{"formula": "amorphous-phase InGaZnO4", "case": "O atom (bonded to 1 In, 1 Ga and 2 Zn; to 1 In, 1 Ga and 1 Zn without the defect; 3.79 Å from the defect) at an O vacancy (charge +2; the missing O was bonded to 1 In, 1 Ga and 1 Zn; nearest metals In at 2.1 Å, Ga at 2.3 Å, Zn at 2.4 Å, In at 3.0 Å and In at 3.4 Å)", "xc": "r²SCAN", "remark": "such values missed their lab check; a learned potential made the glass", "C_Q (e²qQ/h) of ¹⁷O [MHz]": 3.68, "asymmetry ηQ of the quadrupole coupling tensor": 0.66}
{"formula": "reaction Ni(Cp)* → Ni* + (Cp)* on Ni/Si-terminated NiSi(111)", "xc": "harmonic transition-state theory on optB88-vdW//rev-vdW-DF2", "remark": "the same calculation in rev-vdW-DF2 missed its lab check on barriers", "decadic logarithm of the forward rate coefficient in s⁻¹ at 200 °C": 1.9, "decadic logarithm of the forward rate coefficient in s⁻¹ at 300 °C": 3.8, "decadic logarithm of the forward rate coefficient in s⁻¹ at 400 °C": 5.1, "log₁₀(k_−1/s⁻¹), reverse step, per site with θ = 1 for each reacting adsorbate, T = 300 °C": 3.2}
{"formula": "a C dangling bond (backed by three Si) with B in place of the C near the interface of SiO2 on the polar faces of 4H-SiC", "case": "0.9 Å into the 4H-SiC from interface 2, the C face, (000-1), of 4H-SiC against SiO2", "xc": "HSE06", "remark": "one site in one model", "total spin moment in charge state -2 [μB]": 0.00, "distance from the B atom to its nearest bonded neighbor, Si, in the -2 charge state [angstrom]": 1.873, "atomic charge of B in the intrinsic atomic orbital basis, charge state -2 [e]": -1.21}
{"formula": "Ga-substituted rutile TiO2 (8-f.u. supercell, 2 Ga_Ti, 1 oxygen vacancy)", "case": "most stable arrangement found, (001)-oriented film, +2% in-plane biaxial strain, P1 symmetry, axes of the ideal rutile cell, a ≤ b, monodomain, clamped-cell response at 0 K", "xc": "LDA", "remark": "the same calculation in r2SCAN+rVV10 missed its lab check; the cell is polar, so this may be a frozen ferroelectric's response; undoped rutile TiO2 comes out much too soft", "lowest principal static k-value": 51.6, "middle principal value of the diagonalised static permittivity tensor": 94.4, "highest principal value of the static permittivity tensor": 389}
{"formula": "interface of fcc Cu(111) with overlying CrB-type ZrAl(001)", "case": "written bottom/top, 20:6 surface unit cells matched, mismatch strain up to 1.1%, each crystal twisted by 2° from the previous one (close-packed rows)", "xc": "PBEsol + Landauer transport", "remark": "the same calculation in r2SCAN missed its lab check on sharp joins of pure metals; an idealized interface", "specific resistance [fΩ m²]": 2.27, "mean electron reflection probability for incidence from the lower Cu [%]": 77.1, "mean R for electrons entering the interface from the upper ZrAl [%]": 38.8, "area-normalized Landauer conductance [×10¹⁵ S/m²]": 0.2555}
{"formula": "C2H6 adsorbed on Si(111), with one CH3 on each top Si atom", "case": "coverage 0.87 per nm², intact", "xc": "r2SCAN+rVV10", "shortest non-bonded adsorbate H to surface H distance [angstrom]": 2.45, "largest Δr(C–H) upon adsorption [angstrom]": 0.001, "largest C-C bond length change upon adsorption [angstrom]": 0.000}
{"formula": "alpha-Al2O3", "sg": "R-3c", "case": "Be on Al's site, charge +3, Be relaxed off the site", "xc": "HSE06", "on-site force constant of Be along the softest direction [eV/Å²]": 12.5, "on-site force constant of Be along the intermediate principal axis [eV/Å²]": 16.1, "on-site IFC of Be (stiffest axis) [eV/Å²]": 26.9}
{"formula": "BH3 on the bare p(2×2)-reconstructed Ge(100) surface with buckled dimers", "case": "adsorbed as the whole molecule, 0.78 per square nanometre", "xc": "RPBE-D3//r2SCAN+rVV10", "remark": "the same calculation in r2SCAN+rVV10 missed its lab check; counts from the monomer, though the vapour can be largely dimers", "E_slab+ads − E_slab − E_ads,free [eV]": -1.09}
{"formula": "Al-for-In substitution with H introduced near the bixbyite In2O3(001)/amorphous Al2O3 heterointerface", "case": "3.7 Å inside the bixbyite In2O3 layer, measured from interface 1", "xc": "HISS", "remark": "one site in one model; shallow levels aren't counted", "stable charge state across the band gap of bixbyite In2O3 [e]": 1}
{"formula": "amorphous SiO2 with 4.1 OH/nm²", "case": "reaction MeSO3H → O3SMe* + H* (by O-H scission, opening one of the surface's Si-O bonds; MeSO3H = methanesulfonic acid), in-plane cell area 1.45 nm²", "xc": "r2SCAN+rVV10", "remark": "not checked against measurements; one patch of a glass that a learned potential made; the slab has a lower form", "reaction energy from the separated reactants to the adsorbed products [eV]": -1.16}
{"formula": "Cl-covered Ta(110) (3.3 Cl atoms per nm² on the terrace)", "case": "etch step *TaCl + *Cl → TaCl2(g) (the Ta is an adatom, and takes Cl from the terrace), 1.23 nm² slab cell", "xc": "r2SCAN+rVV10", "r(Ta-Cl) at the TS, bond formed [angstrom]": 2.96, "Ta-Cl interatomic distance at the saddle point, shorter of two bonds the reaction breaks [angstrom]": 3.03, "Ta-Cl distance at the transition state, a bond that the reaction breaks, longer of two [angstrom]": 3.05, "lower limit of the imaginary vibrational frequency at the transition state [cm⁻¹]": 130}
{"formula": "the reaction RuO(EtCp)* → RuO* + (EtCp)* on Ru(10-15)", "xc": "harmonic transition-state theory on rev-vdW-DF2", "remark": "this method missed its lab check on barriers; the barrier may be too low, as DFT didn't follow the whole path", "decadic logarithm of the forward rate coefficient in s⁻¹ at 200 °C": 8.8, "decadic logarithm of the forward rate coefficient in s⁻¹ at 300 °C": 9.6, "decadic logarithm of the forward rate coefficient in s⁻¹ at 400 °C": 10.1, "log₁₀(k_−1/s⁻¹), reverse step, per site with θ = 1 for each reacting adsorbate, T = 300 °C": 6.6}
{"formula": "free-standing HfO2 slab (parent phase: tetragonal P42/nmc, orientation: (101), cation layers: 6)", "case": "indexed on a 3.6 × 3.6 × 5.2 Å cell, bare, doped with 1 Ta for Hf and 1 N for O per 45 Å² cell, dopants in the second cation layer", "xc": "LDA on r2SCAN+rVV10 geometries", "remark": "the same calculation in r2SCAN+rVV10 missed its lab check; includes the doped film's leaving its phase; the doped film is only metastable with the dopants in the middle", "segregation energy from the film's middle (negative if favorable) [eV per Ta]": -0.746}
{"formula": "W2C", "sg": "P-31m", "case": "Ni migration by the vacancy mechanism, on W's site, paired with a vacancy of W, rich limits set by the pure elements or spontaneous vacancies, ignoring other compounds", "xc": "RPBE on r2SCAN geometries", "remark": "the same calculation in r2SCAN missed its lab check; diffusion in real samples may be far faster", "Q with thermal equilibrium vacancies (W-rich limit) [eV]": 3.89, "Q with thermal equilibrium vacancies (C-rich limit) [eV]": 3.84}
{"formula": "zincblende SiC", "case": "C-site Mg (Mg_C), charge state +4, Mg relaxed off-center, resembling an interstitial–vacancy pair", "xc": "r²SCAN", "distance r(Mg–C) to the 3 nearest C atoms adjacent to Mg or to its site before relaxation [angstrom]": 2.12, "k_stretch(Mg–C) for the 3 nearest C neighbouring Mg or its starting site [eV/Å²]": 5.4, "distance r(Mg–Si) to the 3 nearest Si atoms adjacent to Mg or to its site before relaxation [angstrom]": 2.38, "k_stretch(Mg–Si) for the 3 nearest Si neighbouring Mg or its starting site [eV/Å²]": 8.4, "distance r(Mg–Si) to the 4th nearest Si (counting atoms neighbouring Mg or its site before relaxation) [angstrom]": 3.31, "Mg–Si bond-stretching force constant (4th closest Si atom among the neighbours of Mg and of its original site) [eV/Å²]": 0.0}
{"formula": "bare W(110)", "case": "reaction [C2H5O]* + MoCl5 → Cl* + [C2H5O]MoCl4* at a full inhibitor layer of ethanol (bound by EtOH → C2H5O* + ½ H2; 6.7 per nm²), less one molecule per cell,, 1.48 nm² cell, gas at 10 Pa", "xc": "transition-state theory on rev-vdW-DF2//r2SCAN+rVV10", "remark": "not checked against measurements; each molecule is taken to wait as the bound ion; from a constrained structure, not a true saddle; the adsorbed precursor is ionized, so this holds only at about one per cell; the reference layer relaxed to a lower form; the separated products may be too high; the top may be a constrained point on the way into the layer; with estimated vibrations", "log10(net TOF / s⁻¹) at 250 °C, without competing reactions": 1.9, "log10(net TOF / s⁻¹) at 400 °C, without competing reactions": 3.3, "log10(net TOF / s⁻¹) at 550 °C, without competing reactions": 2.5}